Simulation summary

Q: What does DFT (PBE) give for ordered ZnSe0.5Te0.5 (R3m)?
A: The computed band gap is 0.6 eV.
Measurements on ZnSe0.5Te0.5 (alloy, F-43m) find a band gap of 2.3 eV.

Q: What does B3LYP give for ordered Al0.75In0.25P (P-43m) (-0.5% biaxial strain parallel to (001))?
A: The computed band gap is 3.1 eV.

Task: estimate the DFT (PBEsol) result for khatyrkite (Al2Cu).
Answer: lattice constant a 5.996 Å, lattice constant c 4.833 Å, density 4.492 g/cm³, mean distance to the nearest neighbour 2.511 Å, shortest distance from Cu to its first shell of neighbours 2.416 Å and longest distance from Cu to its first shell of neighbours 2.558 Å
As measured, Al2Cu (I4/mcm) has a = 6.066, c = 4.874 Å (θ (tetragonal)) and a density of 4.35 g/cm³.

Task: estimate the HSE06@PBE result for ordered Ge0.5Si0.5O2 (C2221).
Answer: computed band gap 5.9 eV

Q: What does DFT (PBEsol) give for Pt2NI (P-4m2)?
A: The density of states within about 0.2 eV of the Fermi level is 0.451 states/eV per atom, the mean Fermi velocity is 2.634 10⁵ m/s, the elastic constant C11 is 139.6 GPa, the elastic constant C12 is 81.12 GPa, the elastic constant C13 is 132.2 GPa and the elastic constant C33 is 218.9 GPa.

Task: estimate the PBE+U result for Cs3TmFe2O6 (Pnnm).
Answer: energy of formation -2.0 eV/atom

Q: What does DFT (PBE) give for yttrium scandate (R-3c) (remark: doubtful: it includes the strain energy of another functional's geometry)?
A: The energy of formation is -3.5 eV/atom.

Q: What does PET-OMat-S (machine-learned potential) give for ScTiN2 (P4/mmm) (at a pressure of 10 GPa) (remark: without LO-TO splitting)?
A: The top optical phonon is 624 cm-1.

Task: estimate the DFT (PBE) result for delta3-molybdenum mononitride (uniaxial strain ∥ [0001]: +0.75%).
Answer: mean transverse strain -0.223 %

Q: What does DFT (PBEsol) give for lanthanum yttrium oxide (P3m1) (remark: doubtful)?
A: The hole mass (harmonic mean over directions) is 1.119 m_e.

Task: estimate the SCAN result for SiGe (Pmc21).
Answer: volume 21 Å³/atom

Q: What does DFT (PBE) give for ordered SnCd2Se1.5Te1.5 (Cm) (using the Sn2Ge4Se3Te3 cell parameters)?
A: The computed band gap is 0.0 eV.

Q: What does PBE+U give for Ga2V2O7 (Fd-3m)?
A: The lattice constant a is 9.690 Å.

Q: What does SCAN give for HfSnO4 (P-4m2)?
A: The computed smallest direct gap is 2.433 eV.

Task: estimate the DFT-LDA result for ordered Ge1.5Sn1.5N4 (Pm).
Answer: mean distance from the Sn site to its 4 nearest neighbours 1.994 Å

Task: estimate the PET-OMAD-S+D3(BJ) (machine-learned potential) result for ordered InSe0.75S0.25 (P3m1).
Answer: bulk modulus 37 GPa